Calculated properties

Crystal  Space group  Theory  Energy of mixing from MnFePtNi3 and CuFePtNi3 in the P4mm structure [meV/atom]  Poisson's ratio (Hill average)  Longitudinal speed of sound in a polycrystal [km/s]  Transverse speed of sound in a polycrystal [km/s]  Elastic Debye temperature [K]
MnCuFe2Pt2Ni6  I4mm  GGA-PBEsol  -26.03  0.311  5.385  2.818  413.6